First-principles data

Within rVV10, VWSe2Te2 (P3m1) (on the lattice of TaWSe2Te2) is found to have a calculated energy gap of 0.00 eV.